Calculated properties

amorphous In-Zn-O with In:Zn = 1:3, Zn atom (bonded to 3 O; to 4 O without the defect; 2.02 Å from the defect) at an O vacancy holding one H (charge -1; as H on metal; the missing O was bonded to 3 In and 1 Zn; nearest metals Zn at 1.8 Å, In at 1.9 Å, Zn at 2.0 Å, In at 2.8 Å and In at 3.7 Å) by r²SCAN (remark: not checked against measurements; a learned potential made the glass; it may ionize in a larger cell; metals trap two of the electrons, and in HSE06 such forms are almost never as stable as charge +1; includes a lasting rearrangement of the glass; without the cell's charged background, about 0.2 eV higher per unit of positive charge; with the core hole its sign may differ) → initial-state Zn 1s binding-energy shift (relative to its element's mean in the defect-free film) 0.57 eV, initial-state Zn 1s binding-energy shift (relative to the same atom without the defect) 0.53 eV
F-terminated Ge(110) (one F per surface Ge atom), etch step (*Ge)GeF3 + HF(g) → *GeH + GeF4(g) (HF breaking the last Ge-Ge back bond; once the site has reacted with 2 F2), in-plane cell area of 1.36 nm² by r2SCAN+rVV10 (remark: not checked against measurements) → adsorption energy before reaction (negative if bound) -0.27 eV
HO2⁻-mediated cleavage of the Si-N bond of the silicon nitride cluster model Si(NH2)F2-NHSiH3 in water, the O-O bond of HO2⁻ staying intact, explicit solvation by 3 further H2O, 1 mol dm⁻³ etchant, by an associative mechanism by ωB97M-V/SMD//B3LYP-D4 (remark: this method missed its lab check; the change with temperature is unreliable; ωB97M-V's Si-N barriers are far below those from measured etch rates) → Gibbs energy barrier at 80 °C (largest rise from the reactants or any minimum reached first) 40.9 kJ/mol, log10 of the Eyring rate per bond in s⁻¹ (80 °C, 1 mol/L of etchant) 6.8
amorphous In-Ga-Zn-O (In:Ga:Zn = 2:1:3), In atom (bonded to 5 O; 2.51 Å from the defect) (the higher in coupling of 2 such) at interstitial H (charge -1; as H on metal; nearest metals In at 1.9 Å, In at 2.5 Å, In at 2.5 Å, Zn at 2.5 Å and Ga at 2.7 Å) by LAK on r2SCAN geometries (remark: such values missed their lab check, which had only other elements; a learned potential made the glass; usually not the lowest form at this charge) → quadrupole coupling C_Q of ¹¹⁵In 174 MHz
amorphous In-Zn oxide (In:Zn = 2:1), O atom (bonded to 3 In and 1 Zn; 3.46 Å from the defect) at an O vacancy holding two H (charge +2; as one H on metal and a hydroxyl; the missing O was bonded to 4 In; nearest metals In at 2.1 Å, In at 2.3 Å, In at 2.3 Å, In at 2.7 Å and Zn at 3.7 Å) by HSE06 on r2SCAN geometries (remark: such values missed their lab check; a learned potential made the glass) → quadrupole coupling C_Q of ¹⁷O 1.81 MHz
a-InGaZnO4 obtained at a quenching rate of 270 K ps⁻¹, In atom (with a share of the trapped electrons; neighbours O at 2.14, 2.24, 2.25 and 2.29 Å; nearest metal Ga at 2.77 Å; 2.11 Å from the defect) at an O vacancy holding one H (charge -1; as H on metal; the missing O was bonded to 1 In, 1 Ga and 2 Zn; nearest metals Ga at 1.7 Å, Zn at 1.9 Å, In at 2.1 Å, Zn at 2.2 Å and Zn at 3.4 Å) by r²SCAN (remark: not checked against measurements; a learned potential made the glass; metals trap two of the electrons, and in HSE06 such forms are almost never as stable as charge +1; without the cell's charged background, about 0.2 eV higher per unit of positive charge; with the core hole its sign may differ) → initial-state In 1s binding-energy shift (relative to its element's mean in the defect-free film) 0.46 eV, initial-state In 1s binding-energy shift (relative to the same atom without the defect) 0.25 eV
amorphous In-Ga-Zn-O (In:Ga:Zn = 3:2:1), O atom (neighbours Ga at 1.89 Å (which has 4 O), Ga at 1.90 Å (3 O), In at 2.14 Å (5 O), In at 2.45 Å (6 O); 2.51 Å from the defect) at an O vacancy holding one H (charge +1; as H on metal; the missing O was bonded to 2 In and 2 Ga; nearest metals Ga at 1.8 Å, Ga at 2.1 Å, In at 2.5 Å, In at 2.6 Å and In at 3.6 Å) by r²SCAN (remark: not checked against measurements; a learned potential made the glass; without the cell's charged background, about 0.2 eV higher per unit of positive charge; with the core hole its sign may differ) → initial-state O 1s binding-energy shift (relative to its element's mean in the defect-free film) 0.70 eV, initial-state O 1s binding-energy shift (relative to the same atom without the defect) 0.34 eV
cubic diamond (C), H_i-Al_C, net spin moment: 1 μB for charge -1, 0 μB for charge -2 by DD-r2SCAN + one-dimensional multiphonon theory with HSE06 coupling (remark: the pair isn't bound at some charges; such values missed their lab check badly, and real capture can be far faster) → direct multiphonon capture cross-section at 300 K (electron capture at charge -1) 2.7e-19 cm²
ceria (CeO2) (space group Fm-3m), Sc on Ce's site, net spin 3 μB at charge +2 and 2 μB at charge +1 by DD-r2SCAN (remark: the same atoms are lower as another defect; from an extrapolated curve; such values missed their lab check) → relaxation energy (charge +2, from the geometry of charge +1) 0.90 eV, Huang Rhys factor (charge +2, from the geometry of charge +1) 26
threefold-coordinated Ge with two Si and one Ge neighbours and an unpaired dangling bond, near SiO2 on relaxed Si0.5Ge0.5(001), 1.4 Å into the Si0.5Ge0.5 from interface 1, total charge +1, reaction: Ge-H + H on an anion → bare Ge + H2 by HISS (remark: one path at one site in one model; the reactants have a lower arrangement; the same calculation in HSE06 missed its lab check) → energy of the initial state relative to the neutral dangling bond alone, H2 in the gas and a hole at the valence edge of Si0.5Ge0.5 0.17 eV
Σ11 (113)[1-10] symmetric tilt grain boundary in fcc Ir, loaded normal to the GB at 0 K, lateral dimensions fixed, 22-site bicrystal, minimum width 2.7 Å, GB spacing 13 Å, 450 eV cutoff, strain relative to the clean bicrystal length, tension positive by r²SCAN (remark: a rearranged structure's, as it has already given way in part) → normal stress (at 12% strain) 23.2 GPa, normal stress (at 15% strain) 31.1 GPa, normal stress (at 18% strain) 36.5 GPa, normal stress (at 21% strain) 39.1 GPa, normal stress (at 24% strain) 30.6 GPa
restructured variant of non-crystalline Si3N4 carrying both NH and F, one impact of a neutral 25 eV Br atom, polar angle 0°, aim 0.1 Å from highest Si, trajectory clearing F at 0.6 Å above the top by 0.69 Å and Si at 0.8 Å below the top by 0.10 Å, T_slab = 0 K by r2SCAN molecular dynamics (remark: one trajectory, not a mean; a learned potential made the glass) → greatest recoil energy of any of the slab's F atoms 8.93 eV, greatest recoil energy of any of the slab's H atoms 0.66 eV
an extra B atom in amorphous Ti35Si22N43, mean over cells, at the highest saddle of the easiest endless path by r²SCAN (remark: a learned potential made the glass) → distance from B to the nearest host atom 1.74 Å, coordination number of B 4.7
vacant O site near the junction of SiO2 with the (001) surface of Si, 5.9 Å into the amorphous SiO2 from interface 1, total charge 0, reaction: Si-Si + a free H atom → Si• + H-Si, or a bridge of H by RPBE (remark: one path at one site in one model; more than one step, with one saddle converged; r2SCAN's zero-point terms may not suit the hybrids; not checked against measurements) → energy of the transition state relative to the neutral site alone and a free H atom 0.43 eV
(-111)-oriented monoclinic ZrO2 after surface hydroxylation (4.5 × 10¹⁴ OH/cm² in bridging sites), Ta atom (bonded to 5 N, and to O of the surface) of intact adsorbed Ta(NMe2)5, adsorbate coverage of 0.75 per nm² by PBEsol ΔSCF on r2SCAN+rVV10 geometries (remark: not checked against measurements; at best metastable, as a reacted form is lower; a bond of the surface opens; less sure for a transition metal in a compound) → core-level Ta 4f7/2 binding-energy shift (relative to Ta bonded to 5 N in gaseous Ta(NMe2)5) -0.84 eV
reaction of NH3 with TaO(OH)2–OTaO(OH)2 (model compound for Ta2O5) that cleaves the Ta–O linkage in aqueous solution, 3 additional explicit water molecules, 1 M etchant, pathway in which the metal first binds the incoming group by PBE0-D3(BJ)/SMD//B3LYP-D4 (remark: this method missed its lab check; the metal has fewer neighbors than in many solids, so may react far more easily than its film; the metal may hold too few waters; ωB97M-V's barriers on metals are below measured ones; forms with a further bridge, which can be much lower, were left out) → Gibbs energy barrier at 25 °C (largest rise from the reactants or any minimum reached first, even off the path) 61.2 kJ/mol, log10 of the Eyring rate per bond in s⁻¹ (25 °C, 1 mol/L of etchant) 2.1
CuAl2 (space group I4/mcm), free-standing 1.1 nm thick (100) film, 11 atomic layers, both faces Al-terminated and cut 1.09 Å above the next Al layer, with 3.5 N atoms/nm² adsorbed in an ordered layer on the top face, 300 K, current along [001] by r²SCAN (remark: not checked against measurements; partly reconstructed from the ideal cut) → ballistic conductance per width 8.53 G₀/nm, ballistic conductance per cross-sectional area 0.601 ×10¹⁵ S/m², ratio to the bulk's ballistic conductance per area 0.539, ratio to the bulk's conductivity (at the same constant relaxation time) 0.280, ratio to the clean film's ballistic conductance (along the same crystal direction) 0.641
gas-phase dissociative ionization e⁻ + Cu(nacnac)(NCMe) → Cu(nacnac)⁺ + MeCN + 2 e⁻, NCMe: acetonitrile, nacnac: N,N'-dimethyl-2,4-pentanediiminato by r2SCAN-D4//ωB97X-D3(BJ) (remark: not checked against measurements) → thermochemical threshold energy at 0 K 7.95 eV
OH/H-terminated Si0.5Ge0.5(100) (OH on Si and H on Ge in each dimer, alternating sides of the row), etch step (*GeH)(*Si)2Si(OH) + HBr(g) → (*GeH)(*Si)2SiBr + H2O(g) (HBr replacing OH), 1.22 nm² surface cell, reaction at Si breaking its 1.66 Å bond, initial-state bond distances 1.66 Å (O), 2.35 Å (Si), 2.36 Å (Si) and 2.47 Å (Ge) by r2SCAN+rVV10 (remark: its k-points omit Γ, so the gap may be too wide; one random arrangement of the alloy) → highest occupied level of the slab (before the step, relative to vacuum) -4.73 eV, lowest unoccupied level of the slab (before the step, relative to vacuum) -3.24 eV, highest occupied level of the slab (after the step, with any gaseous product gone, relative to vacuum) -4.93 eV
trigonal Pt2Al3 intermetallic (space group P-3m1), free-standing (01-12) nanofilm (thickness 0.85 nm), conduction along [01-1-1] at 300 K, 12 atomic planes thick by RPBE on rescaled r2SCAN geometries (remark: not checked against measurements) → ballistic conductance per width (Fermi level shifted by -0.2 eV) 3.85 G₀/nm, ballistic conductance per width (Fermi level shifted by -0.1 eV) 3.90 G₀/nm, ballistic conductance per width (Fermi level shifted by +0.1 eV) 3.38 G₀/nm, ballistic conductance per width (Fermi level shifted by +0.2 eV) 2.80 G₀/nm
clean Pt(111) surface, C atom (in C2H6N; bonded to 3 H and N; one of 2 alike) of the adsorbed product of the step Hf(NMe2)4 → Hf(NMe2)3* + NMe2*, adsorbate coverage of 0.94 per nm² by RPBE ΔSCF on r2SCAN+rVV10 geometries (remark: not checked against measurements; the program warned about the relaxation's electronic state; the product may have lower forms) → core-level C 1s binding-energy shift (relative to C bonded to 3 H and N in gaseous Hf(NMe2)4, a mean over 8 such atoms, after adding the adsorbate-free surface's work function) -0.46 eV
a C vacancy near the interface of SiO2 on 4H-SiC(1-100), 1.2 Å into the 4H-SiC from interface 2, at a site bonded to 4 Si by HSE (remark: one site in one model; a metastable level; this method missed its lab check) → transition level above valence band of 4H-SiC (+1/0) 1.29 eV, transition level below conduction band of 4H-SiC (+1/0) 1.84 eV, transition level above valence band of amorphous SiO2 (+1/0) 3.79 eV, transition level below conduction band of amorphous SiO2 (+1/0) 3.69 eV, transition level above valence band of 4H-SiC (0/-1) 2.95 eV, transition level below conduction band of 4H-SiC (0/-1) 0.19 eV
Ge vacancy with added H near the interface of pseudomorphic Si0.5Ge0.5 on Si(001), at a depth of 3.5 Å in the Si0.5Ge0.5 from interface 1 by HSE (remark: one site in one model; not checked against measurements) → binding energy (positive if bound) relative to a free H atom (charge -1 before and after) 2.80 eV, binding energy (positive if bound) relative to a free H atom (charge -2 before and after) 2.54 eV, binding energy (positive if bound) relative to a free H atom (Fermi level at mid-gap of Si0.5Ge0.5) 2.80 eV, binding energy (positive if bound) relative to a free H atom (Fermi level at the CBM of Si0.5Ge0.5) 2.54 eV
4H-SiC(0001), with one H on each top Si atom, etch step (*C)3Si• + BCl3(g) → (*C)3SiCl + BCl2(g) (the dangling bond taking Cl from BCl3), 0.98 nm² cell by r2SCAN+rVV10 (remark: on the hexagonally stacked one of this polytype's two terraces) → highest occupied level of the slab (before the step, relative to vacuum) -5.37 eV, lowest unoccupied level of the slab (before the step, relative to vacuum) -3.63 eV, change in the cell's outward dipole (at the transition state, from the surface before the step) -0.33 e Å
parallel heterobilayer of MgCl2 on PtSe2 with AbC BcA stacking, sites labeled bottom to top, uppercase for anions and lowercase for cations, strained to the same lattice parameter by LDA (remark: not checked against measurements) → energy relative to AbC AbC stacking -3.95 meV per unit cell, interlayer spacing between the facing atomic planes 3.044 Å, electrostatic potential step (vacuum above minus below) 163.0 mV, interlayer shear mode of rigid layers 18.2 cm-1, interlayer breathing mode of rigid layers 35.3 cm-1
amorphous In-Ga-Zn oxide (In:Ga:Zn = 3:1:1), In atom (bonded to 6 O; 3.57 Å from the defect) at an O vacancy (charge +2; the missing O was bonded to 1 In and 2 Ga; nearest metals Ga at 2.1 Å, Ga at 2.2 Å, In at 2.8 Å, In at 3.4 Å and In at 3.5 Å) by LAK on r2SCAN geometries (remark: such values missed their lab check, which had only other elements; a learned potential made the glass; the sign means little, as η is near 1) → quadrupole coupling C_Q of ¹¹⁵In 168 MHz
interstitial O near the interface of amorphous Al2O3 on amorphous InGaZnO4, 1.5 Å into the amorphous InGaZnO4 from interface 2, bonded to 1 In + 2 O at charge +2, bonded to 1 Al + 1 Ga + 1 In + 1 Zn at charge -2 by HISS (remark: one site in one model; its depth differs with its charge; the same calculation in HSE06 missed its lab check) → effective correlation energy U (charge 0) 0.48 eV
TaN (space group P-6m2), Sb migration by the vacancy mechanism, on N's site, paired with a vacancy of N by optB86b-vdW on r2SCAN geometries (remark: the same calculation in r2SCAN missed its lab check; a structure wasn't relaxed in its final electronic state) → activation energy of diffusion at a fixed vacancy concentration 3.95 eV
elementary step SiHCH3* → CH3* + SiH* over (Ni,Si)-terminated NiSi(010) indexed with b < a < c by optB88-vdW//rev-vdW-DF2 (remark: not checked against measurements) → reaction energy (each species adsorbed separately) -0.06 eV
amorphous In-Ga-Zn-O (In:Ga:Zn = 5:1:3), O atom (bonded to 3 In and 1 Zn; 3.17 Å from the defect) at interstitial H (charge -1; as a hydroxyl; nearest metals Zn at 2.6 Å, In at 2.6 Å, Ga at 2.6 Å, Zn at 2.6 Å and Ga at 2.7 Å) by LAK on r2SCAN geometries (remark: such values missed their lab check; a learned potential made the glass; it may ionize in a larger cell; metals trap two of the electrons, and in HSE06 such forms are almost never as stable as charge +1; includes a lasting rearrangement of the glass) → quadrupole coupling C_Q of ¹⁷O 2.08 MHz
tetragonal SrTiO3 (space group I4/mcm), Au on Ti's site, net spin 0 μB at charge +1 and 1 μB at charge 0 by HSE (remark: one charge is never the lowest (negative U); depends on the cell's size; may include a distortion of the host itself; such energies were too low in their lab check) → vertical photoionization energy (electron release from charge 0) 2.76 eV, vertical emission energy if radiative (hole capture at charge 0) 0.59 eV, vertical photoionization energy (hole release from charge +1) 3.31 eV
gallium dangling bond back-bonded to three nitrogen atoms near the interface of HfO2 with the (0001) surface of GaN, 0.7 Å into the GaN from interface 1, the Ga face, (0001), of GaN against HfO2, total charge 0, reaction: Ga• + NH3 → Ga-NH2 + H by r2SCAN+rVV10 (remark: one path at one site in one model; the released atom ends up bonded, not free; not checked against measurements) → energy of the transition state relative to the neutral dangling bond alone and NH3 in the gas 0.77 eV